Relaxed structures from a DFT study of interstitial Zr at the 90° Shockley partial in Si (Fd-3m)

They can include metastable forms and reference structures, such as a clean host or a free molecule. Learned potentials proposed many of the starting structures, and made any amorphous part.

The defect in the dipole's cell (Si576Zr, charge +1, net moment 1 μB), relaxed in r2SCAN:
577
Lattice="18.8433 -18.9121 -0.0004 21.0148 18.9121 -0.0003 0 0 15.3992" pbc="T T T"
Si 16.459 -12.982 0.043
Si 23.085 -12.992 0.042
Si 18.674 -12.2 0.036
Si 25.257 -12.16 0.035
Si 11.929 -9.852 0.028
Si 9.707 -5.787 0.045
Si 30.715 5.79 0.041
Si 32.947 6.659 0.044
Si 26.257 9.056 0.001
Si 28.494 9.861 0.034
Si 15.157 12.202 0.013
Si 21.765 12.205 0.039
Si 17.343 12.996 0.034
Si 23.978 12.995 0.048
Si 21.014 -16.151 0.098
Si 16.564 -15.341 0.082
Si 7.478 -6.654 0.051
Si 9.698 -3.371 0.066
Si 31.751 -2.859 0.123
Si 5.076 -2.748 0.107
Si 35.358 2.791 0.104
Si 8.651 2.899 0.125
Si 30.713 3.369 0.061
Si 4.346 3.569 0.098
Si 17.259 15.353 0.136
Si 23.882 15.355 0.092
Si 19.436 16.164 0.095
Si 37.98 -0.392 0.175
Si 2.501 0.406 0.19
Si 4.754 -0.392 0.258
Si 35.738 0.449 0.346
Si 31.285 -0.587 0.496
Si 9.097 0.621 0.528
Si 11.364 0.631 1.421
Si 29.033 -0.616 1.473
Si 15.741 -0.395 1.69
Si 24.641 0.407 1.728
Si 26.362 -5.93 1.848
Si 26.415 -3.593 1.818
Si 13.147 -3.473 1.821
Si 19.886 -3.543 1.833
Si 28.628 -2.901 1.803
Si 15.445 -2.741 1.817
Si 22.118 -2.738 1.83
Si 22.389 -0.388 1.772
Si 18.001 0.396 1.757
Si 18.283 2.745 1.815
Si 24.962 2.75 1.831
Si 11.778 2.913 1.781
Si 20.519 3.545 1.831
Si 27.262 3.486 1.841
Si 13.992 3.6 1.799
Si 14.054 5.939 1.839
Si 15.293 -9.837 1.927
Si 21.944 -9.845 1.916
Si 28.519 -9.798 1.865
Si 17.524 -9.055 1.916
Si 24.14 -9.04 1.907
Si 30.734 -6.79 1.863
Si 17.554 -6.692 1.875
Si 24.157 -6.698 1.868
Si 13.084 -5.854 1.876
Si 19.785 -5.902 1.869
Si 20.633 5.903 1.867
Si 27.335 5.864 1.886
Si 16.256 6.714 1.857
Si 22.864 6.697 1.879
Si 9.688 6.799 1.859
Si 16.277 9.062 1.893
Si 22.902 9.06 1.918
Si 11.903 9.808 1.865
Si 25.133 9.845 1.931
Si 18.478 9.852 1.91
Si 17.7 -16.137 2.017
Si 19.899 -15.347 2.014
Si 13.09 -13.01 1.978
Si 19.789 -12.992 1.967
Si 15.318 -12.208 1.963
Si 21.986 -12.198 1.961
Si 10.814 -9.027 1.955
Si 10.828 -6.622 1.957
Si 32.908 -5.972 1.955
Si 6.323 -5.886 1.981
Si 32.843 -3.641 2.03
Si 6.251 -3.514 2.019
Si 34.972 -2.752 2.047
Si 8.471 -2.648 2.027
Si 31.951 2.664 2.022
Si 5.445 2.769 2.033
Si 34.172 3.531 2.02
Si 7.572 3.662 2.038
Si 7.51 5.993 1.966
Si 29.595 6.625 1.958
Si 29.611 9.031 1.956
Si 18.445 12.207 1.956
Si 25.114 12.215 1.966
Si 20.644 13 1.964
Si 20.543 15.355 2.016
Si 22.74 16.151 2.02
Si 1.428 -0.4 2.104
Si 39.037 0.416 2.099
Si 34.59 -0.412 2.221
Si 5.819 0.423 2.205
Si 8.096 -0.31 2.388
Si 32.309 0.325 2.364
Si 12.375 -0.303 3.416
Si 28.03 0.315 3.461
Si 25.738 -0.397 3.616
Si 14.666 0.408 3.589
Si 29.641 -3.746 3.747
Si 25.417 -2.741 3.735
Si 12.025 -2.645 3.738
Si 19.072 -0.399 3.691
Si 21.326 0.408 3.702
Si 14.996 2.752 3.716
Si 17.217 3.544 3.74
Si 10.777 3.759 3.732
Si 18.638 -9.841 3.845
Si 25.225 -9.825 3.836
Si 14.168 -9.047 3.847
Si 20.852 -9.048 3.836
Si 27.421 -9.05 3.792
Si 14.195 -6.667 3.806
Si 20.88 -6.69 3.797
Si 27.421 -6.731 3.776
Si 29.639 -6.051 3.776
Si 16.448 -5.902 3.794
Si 23.095 -5.888 3.789
Si 16.543 -3.539 3.75
Si 23.194 -3.532 3.753
Si 18.801 -2.75 3.752
Si 28.391 2.657 3.754
Si 21.604 2.757 3.753
Si 23.865 3.548 3.761
Si 17.322 5.902 3.778
Si 23.971 5.909 3.799
Si 10.781 6.064 3.771
Si 13 6.741 3.77
Si 19.539 6.695 3.792
Si 26.225 6.676 3.815
Si 13.002 9.061 3.791
Si 19.574 9.052 3.829
Si 15.197 9.839 3.828
Si 21.788 9.847 3.844
Si 21.015 -16.15 3.946
Si 16.56 -15.345 3.934
Si 16.458 -12.985 3.893
Si 23.086 -12.991 3.891
Si 18.674 -12.2 3.886
Si 25.258 -12.158 3.884
Si 11.929 -9.846 3.88
Si 7.479 -6.657 3.898
Si 9.708 -5.788 3.894
Si 9.699 -3.372 3.915
Si 30.723 3.382 3.917
Si 4.347 3.57 3.947
Si 30.716 5.798 3.896
Si 32.946 6.668 3.898
Si 26.258 9.055 3.851
Si 28.497 9.856 3.88
Si 15.167 12.173 3.872
Si 21.761 12.207 3.883
Si 17.343 12.996 3.885
Si 23.975 12.996 3.894
Si 17.25 15.348 3.947
Si 23.877 15.355 3.938
Si 19.425 16.161 3.944
Si 31.766 -2.876 3.973
Si 5.072 -2.748 3.955
Si 37.959 -0.393 4.022
Si 2.5 0.406 4.032
Si 35.362 2.763 3.95
Si 8.651 2.898 3.975
Si 4.753 -0.392 4.103
Si 35.702 0.408 4.092
Si 31.322 -0.599 4.376
Si 9.098 0.621 4.378
Si 29.064 -0.609 5.313
Si 11.364 0.63 5.271
Si 15.738 -0.394 5.54
Si 28.647 -2.893 5.65
Si 22.412 -0.387 5.617
Si 17.997 0.398 5.606
Si 24.677 0.404 5.568
Si 11.778 2.912 5.631
Si 28.52 -9.797 5.714
Si 30.736 -6.786 5.71
Si 17.556 -6.69 5.724
Si 24.162 -6.693 5.718
Si 13.084 -5.853 5.727
Si 19.788 -5.9 5.716
Si 26.368 -5.922 5.697
Si 26.43 -3.584 5.666
Si 13.146 -3.472 5.672
Si 19.891 -3.54 5.678
Si 15.444 -2.74 5.668
Si 22.125 -2.735 5.67
Si 18.281 2.748 5.663
Si 24.97 2.75 5.678
Si 20.519 3.548 5.679
Si 27.271 3.482 5.687
Si 13.992 3.598 5.65
Si 14.054 5.936 5.69
Si 20.632 5.905 5.713
Si 27.338 5.862 5.735
Si 16.259 6.704 5.71
Si 22.864 6.698 5.727
Si 9.688 6.799 5.708
Si 16.282 9.048 5.747
Si 11.903 9.81 5.714
Si 13.093 -13.009 5.826
Si 19.791 -12.99 5.816
Si 15.321 -12.205 5.812
Si 21.988 -12.196 5.81
Si 15.294 -9.835 5.776
Si 21.948 -9.842 5.766
Si 17.526 -9.053 5.765
Si 10.814 -9.024 5.806
Si 24.143 -9.036 5.757
Si 10.827 -6.619 5.808
Si 32.914 -5.979 5.804
Si 6.323 -5.886 5.827
Si 7.51 5.993 5.815
Si 29.595 6.631 5.809
Si 29.61 9.035 5.807
Si 22.902 9.06 5.764
Si 18.482 9.841 5.758
Si 25.133 9.845 5.779
Si 18.454 12.192 5.792
Si 25.113 12.215 5.813
Si 20.648 12.997 5.813
Si 17.706 -16.138 5.863
Si 19.903 -15.345 5.862
Si 32.855 -3.649 5.881
Si 6.251 -3.515 5.865
Si 34.987 -2.765 5.877
Si 8.471 -2.649 5.875
Si 1.434 -0.4 5.947
Si 39.048 0.416 5.929
Si 31.96 2.665 5.878
Si 5.445 2.769 5.882
Si 34.179 3.532 5.858
Si 7.572 3.662 5.887
Si 20.542 15.352 5.858
Si 22.739 16.15 5.87
Si 34.624 -0.419 6.022
Si 5.82 0.424 6.051
Si 8.096 -0.311 6.236
Si 32.354 0.33 6.23
Si 12.373 -0.304 7.267
Si 28.067 0.309 7.327
Si 14.665 0.407 7.44
Si 19.076 -0.398 7.535
Si 25.76 -0.394 7.47
Si 21.332 0.408 7.543
Si 27.424 -9.045 7.641
Si 20.88 -6.689 7.646
Si 27.425 -6.724 7.625
Si 29.645 -6.042 7.623
Si 16.45 -5.901 7.643
Si 23.094 -5.886 7.636
Si 29.661 -3.736 7.598
Si 16.547 -3.538 7.599
Si 23.187 -3.53 7.597
Si 18.806 -2.749 7.598
Si 25.405 -2.735 7.572
Si 12.024 -2.645 7.588
Si 28.394 2.657 7.606
Si 14.996 2.75 7.567
Si 21.606 2.758 7.6
Si 17.218 3.54 7.592
Si 23.868 3.546 7.608
Si 10.775 3.758 7.582
Si 17.324 5.897 7.631
Si 23.971 5.908 7.648
Si 10.78 6.063 7.62
Si 12.998 6.74 7.62
Si 19.542 6.69 7.642
Si 13 9.061 7.64
Si 16.462 -12.98 7.741
Si 23.088 -12.989 7.741
Si 18.678 -12.198 7.735
Si 25.26 -12.155 7.734
Si 11.93 -9.845 7.73
Si 18.639 -9.838 7.694
Si 25.227 -9.822 7.686
Si 14.169 -9.046 7.696
Si 20.853 -9.047 7.685
Si 7.477 -6.653 7.748
Si 14.197 -6.665 7.656
Si 9.707 -5.787 7.744
Si 30.718 5.803 7.746
Si 26.225 6.674 7.664
Si 32.949 6.668 7.746
Si 19.58 9.045 7.676
Si 26.257 9.055 7.7
Si 15.198 9.83 7.679
Si 21.792 9.845 7.693
Si 28.494 9.861 7.729
Si 15.172 12.164 7.717
Si 21.767 12.204 7.729
Si 17.355 12.965 7.725
Si 23.979 12.995 7.742
Si 21.018 -16.15 7.794
Si 16.571 -15.339 7.781
Si 9.697 -3.371 7.765
Si 31.793 -2.861 7.824
Si 5.077 -2.748 7.802
Si 35.369 2.784 7.793
Si 8.65 2.897 7.825
Si 30.722 3.387 7.766
Si 4.349 3.571 7.796
Si 17.267 15.31 7.762
Si 23.883 15.354 7.784
Si 19.432 16.156 7.794
Si 4.757 -0.392 7.95
Si 37.997 -0.395 7.861
Si 2.507 0.407 7.875
Si 35.761 0.436 7.855
Si 31.376 -0.582 8.241
Si 9.095 0.62 8.228
Si 11.361 0.63 9.122
Si 29.102 -0.592 9.205
Si 15.741 -0.395 9.389
Si 24.669 0.402 9.412
Si 26.363 -5.921 9.543
Si 26.402 -3.58 9.505
Si 13.147 -3.472 9.521
Si 19.892 -3.54 9.527
Si 28.611 -2.875 9.466
Si 15.446 -2.74 9.517
Si 22.126 -2.736 9.52
Si 22.407 -0.387 9.461
Si 18.001 0.396 9.454
Si 18.283 2.746 9.514
Si 24.97 2.747 9.528
Si 11.777 2.912 9.481
Si 20.52 3.548 9.528
Si 27.27 3.479 9.539
Si 13.991 3.597 9.5
Si 14.054 5.936 9.54
Si 15.295 -9.834 9.625
Si 21.946 -9.843 9.615
Si 28.521 -9.794 9.563
Si 17.526 -9.052 9.614
Si 24.142 -9.037 9.605
Si 30.74 -6.776 9.557
Si 17.556 -6.69 9.573
Si 24.158 -6.693 9.566
Si 13.084 -5.853 9.576
Si 19.788 -5.899 9.565
Si 20.632 5.906 9.565
Si 27.338 5.861 9.585
Si 16.259 6.703 9.561
Si 22.864 6.697 9.577
Si 9.69 6.801 9.557
Si 16.285 9.047 9.599
Si 22.902 9.06 9.615
Si 11.907 9.816 9.564
Si 18.488 9.831 9.606
Si 25.133 9.845 9.629
Si 18.468 12.178 9.638
Si 17.709 -16.136 9.712
Si 19.905 -15.345 9.712
Si 13.096 -13.006 9.676
Si 19.792 -12.99 9.666
Si 15.323 -12.204 9.662
Si 21.989 -12.196 9.659
Si 10.814 -9.023 9.656
Si 10.828 -6.619 9.657
Si 32.931 -5.984 9.654
Si 6.322 -5.886 9.679
Si 32.856 -3.644 9.739
Si 6.25 -3.514 9.717
Si 35.076 -2.823 9.731
Si 8.469 -2.648 9.726
Si 31.943 2.713 9.747
Si 5.444 2.769 9.732
Si 34.183 3.532 9.708
Si 7.572 3.662 9.737
Si 7.511 5.994 9.665
Si 29.592 6.64 9.656
Si 29.608 9.041 9.654
Si 25.112 12.216 9.664
Si 20.657 12.992 9.66
Si 20.557 15.347 9.704
Si 22.75 16.15 9.715
Si 1.447 -0.4 9.791
Si 34.823 -0.414 9.797
Si 39.066 0.419 9.775
Si 5.815 0.423 9.903
Si 8.093 -0.311 10.088
Si 32.254 0.405 10.156
Si 12.374 -0.304 11.116
Si 28.02 0.307 11.178
Si 25.726 -0.399 11.324
Si 14.667 0.406 11.289
Si 29.463 -3.79 11.444
Si 16.547 -3.538 11.448
Si 23.187 -3.534 11.45
Si 18.807 -2.75 11.448
Si 25.405 -2.742 11.434
Si 12.025 -2.645 11.438
Si 19.076 -0.399 11.385
Si 21.33 0.407 11.39
Si 14.997 2.75 11.416
Si 17.219 3.54 11.442
Si 10.776 3.76 11.432
Si 18.638 -9.839 11.544
Si 25.216 -9.832 11.536
Si 27.412 -9.063 11.49
Si 14.169 -9.045 11.546
Si 20.852 -9.048 11.535
Si 14.197 -6.665 11.506
Si 20.878 -6.691 11.495
Si 27.396 -6.747 11.474
Si 29.618 -6.087 11.474
Si 16.45 -5.901 11.493
Si 23.091 -5.89 11.487
Si 28.391 2.653 11.46
Si 21.605 2.757 11.45
Si 23.866 3.546 11.456
Si 17.324 5.897 11.483
Si 23.971 5.908 11.498
Si 10.781 6.065 11.471
Si 13 6.742 11.469
Si 19.541 6.694 11.495
Si 26.224 6.675 11.512
Si 13.003 9.063 11.489
Si 19.578 9.051 11.535
Si 15.201 9.831 11.53
Si 21.791 9.845 11.546
Si 21.013 -16.153 11.647
Si 16.573 -15.337 11.629
Si 16.464 -12.979 11.591
Si 23.083 -12.994 11.591
Si 18.679 -12.198 11.585
Si 25.255 -12.163 11.584
Si 11.931 -9.844 11.579
Si 7.477 -6.655 11.599
Si 9.707 -5.787 11.595
Si 9.698 -3.371 11.615
Si 31.561 -2.959 11.619
Si 35.375 2.781 11.639
Si 30.705 3.421 11.622
Si 4.346 3.567 11.647
Si 30.71 5.826 11.597
Si 32.948 6.67 11.595
Si 26.257 9.056 11.55
Si 28.494 9.859 11.581
Si 15.186 12.167 11.568
Si 21.765 12.205 11.585
Si 17.382 12.934 11.581
Si 23.978 12.996 11.595
Si 17.318 15.274 11.645
Si 23.88 15.355 11.638
Si 19.464 16.151 11.642
Si 5.075 -2.748 11.655
Si 38.033 -0.403 11.707
Si 2.496 0.404 11.734
Si 8.65 2.899 11.675
Zr 33.581 -1.328 11.845
Si 4.751 -0.391 11.805
Si 35.834 0.461 11.788
Si 31.056 -0.457 12.017
Si 9.095 0.621 12.078
Si 11.363 0.63 12.971
Si 28.926 -0.641 13.102
Si 15.741 -0.395 13.238
Si 22.395 -0.387 13.315
Si 18.002 0.396 13.304
Si 24.65 0.405 13.266
Si 11.778 2.912 13.331
Si 13.992 3.598 13.349
Si 28.522 -9.79 13.413
Si 30.74 -6.77 13.41
Si 17.555 -6.692 13.423
Si 24.143 -6.709 13.419
Si 13.085 -5.853 13.426
Si 19.787 -5.901 13.416
Si 26.344 -5.946 13.401
Si 26.365 -3.615 13.381
Si 13.147 -3.473 13.371
Si 19.89 -3.542 13.378
Si 28.565 -2.926 13.389
Si 15.446 -2.741 13.367
Si 22.124 -2.737 13.372
Si 18.283 2.745 13.364
Si 24.963 2.749 13.379
Si 20.52 3.547 13.379
Si 27.263 3.484 13.385
Si 14.054 5.937 13.389
Si 20.632 5.905 13.416
Si 27.335 5.864 13.434
Si 16.259 6.705 13.412
Si 22.864 6.697 13.427
Si 9.691 6.804 13.407
Si 11.909 9.82 13.411
Si 13.092 -13.018 13.522
Si 19.788 -12.994 13.517
Si 15.319 -12.209 13.511
Si 21.984 -12.202 13.51
Si 21.939 -9.85 13.466
Si 15.293 -9.838 13.475
Si 17.525 -9.055 13.464
Si 10.814 -9.025 13.506
Si 24.133 -9.049 13.457
Si 10.828 -6.62 13.507
Si 6.323 -5.886 13.53
Si 32.921 -5.939 13.471
Si 7.512 5.996 13.515
Si 29.59 6.64 13.513
Si 29.608 9.04 13.51
Si 16.283 9.05 13.453
Si 22.902 9.06 13.467
Si 18.486 9.837 13.47
Si 25.133 9.846 13.479
Si 18.462 12.187 13.519
Si 25.112 12.216 13.516
Si 20.654 12.993 13.519
Si 17.701 -16.139 13.564
Si 19.899 -15.349 13.564
Si 32.827 -3.581 13.566
Si 6.25 -3.514 13.567
Si 35.07 -2.812 13.571
Si 8.47 -2.648 13.576
Si 39.05 0.416 13.645
Si 31.937 2.665 13.552
Si 5.444 2.77 13.583
Si 34.168 3.514 13.553
Si 7.573 3.664 13.587
Si 20.556 15.348 13.568
Si 22.748 16.151 13.574
Si 1.437 -0.4 13.659
Si 34.729 -0.271 13.821
Si 5.815 0.424 13.755
Si 8.093 -0.31 13.938
Si 32.293 0.34 13.897
Si 12.375 -0.304 14.966
Si 27.962 0.323 15.057
Si 14.668 0.407 15.139
Si 19.072 -0.4 15.238
Si 25.692 -0.401 15.183
Si 21.325 0.407 15.245
Si 27.419 -9.053 15.342
Si 20.874 -6.694 15.347
Si 27.416 -6.735 15.326
Si 29.637 -6.059 15.329
Si 16.449 -5.903 15.343
Si 23.086 -5.893 15.34
Si 29.633 -3.758 15.305
Si 16.547 -3.54 15.299
Si 23.173 -3.537 15.308
Si 18.806 -2.751 15.3
Si 25.386 -2.747 15.298
Si 12.025 -2.645 15.287
Si 28.375 2.66 15.307
Si 14.997 2.75 15.266
Si 21.604 2.757 15.302
Si 17.219 3.54 15.292
Si 23.864 3.547 15.308
Si 10.777 3.761 15.281
Si 17.324 5.897 15.332
Si 23.97 5.909 15.349
Si 10.782 6.066 15.32
Si 13 6.745 15.318
Si 19.541 6.691 15.347
Si 13.001 9.066 15.338
Si 18.635 -9.841 15.395
Si 25.222 -9.827 15.386
Si 20.849 -9.051 15.386
Si 14.167 -9.05 15.396
Si 14.196 -6.668 15.355
Si 26.223 6.676 15.363
Si 19.578 9.047 15.388
Si 21.791 9.845 15.397
Si 15.192 9.857 15.369
